DFT results

crystal; functional; remark; result
GaN covered by Si0.6Al0.4O1.1N0.47; DFT-r2SCAN; a learned potential made the glass; "insulator density 2.559 g/cm³; insulator's optical permittivity 2.725"
KTa0.75Nb0.25O3/Ba0.5Pb0.5TiO3 heterojunction on SrTiO3(001); a dielectric-dependent hybrid + SOC; -; "hole barrier from the first layer into the second -1.205 eV; calculated first layer's gap 3.551 eV; calculated second layer's gap 2.465 eV"
P63/mmc Hf(10-11) on Cmce LaOS(201); r2SCAN+rVV10; -; "shortest distance across 2.09 Å; interface dipole 1.33 eV"
hexagonal PtSb(10-11)/TiO2(100) (P4_2/mnm); r2SCAN+rVV10 with HSE06 band edges; this method failed a lab check: a barrier's change between two metals on one substrate; "electron barrier 0.48 eV; hole barrier 2.90 eV"